Task: estimate the r2SCAN molecular dynamics result for the recoil ejection of O from the surface of O/Al(110) at a coverage of 2.2 atoms/nm² (0.90 nm² slab at 0 K, outermost O with 3 bonds to substrate Al, launched at 9.691 eV along the outward normal, single run).
Answer: O kinetic energy perpendicular to the surface at 56.26 fs 1.26 eV and O kinetic energy perpendicular to the surface at 69.23 fs 1.10 eV